Calculated properties

SnSiO4 (Cmmm), neutral O_i defect, 24-atom cell, from the pure elements
functional: PBEsol
defect formation energy: 1.70 eV

BiSbS3 (C2), neutral S vacancy (next to 1 Bi and 1 Sb), 30-atom cell, from the pure elements
functional: SevenNet-l3i5+D3(BJ) (machine-learned potential)
defect formation energy: 1.24 eV

AlB2-type TiB2, neutral V_Ti defect, 24-atom cell, B-rich
functional: PET-MAD-S 1.6 (machine-learned potential)
defect formation energy: 1.52 eV

WMo3S8 (Pmm2), neutral W interstitial, 24-atom cell, from the pure elements
functional: PBE+D3(BJ)
defect formation energy: 2.94 eV

1T-TiLiS2, neutral V_S defect, 36-atom cell, from the pure elements
functional: PET-MAD-S 1.6 (machine-learned potential)
defect formation energy: 3.48 eV

intermetallic Au5Sn (R32), neutral V_Au defect (next to 9 Au and 3 Sn), 24-atom cell, Au-rich
functional: SCAN
remark: doubtful: it includes the strain energy of another functional's geometry
defect formation energy: 0.21 eV

Mg6CdZnO8 (magnesium cadmium zinc oxide) (P4/mmm), neutral Cd_Mg defect (site 2 of 3), 32-atom cell, from the pure elements
functional: MACE-MPA-0 (machine-learned potential)
defect formation energy: 4.23 eV

In5GaP6 (indium gallium phosphide) (P-4m2), neutral Ga_In defect (site 3 of 3), 24-atom cell, from the pure elements
functional: r2SCAN
remark: doubtful: it includes the strain energy of another functional's geometry
defect formation energy: -0.24 eV

MgZnO2 (magnesium zinc oxide) (R-3m), neutral V_O defect, 28-atom cell, from the pure elements
functional: LDA
remark: doubtful: it includes the strain energy of another functional's geometry
defect formation energy: 5.71 eV

ZrSnGe2Si2N8 (Pm), neutral Si_Ge defect (site 2 of 2), 28-atom cell, from the pure elements
functional: PET-OMat-S (machine-learned potential)
defect formation energy: -2.22 eV

CaMgHf2P4 (calcium magnesium hafnium phosphide) (P4/mmm), neutral Ca_i defect, 32-atom cell, from the pure elements
functional: PBE
defect formation energy: 1.06 eV

intermetallic AgAl3 (C2/m), neutral V_Al defect (next to 4 Ag and 8 Al), 36-atom cell, Ag-rich
functional: PBE
remark: doubtful
defect formation energy: 0.42 eV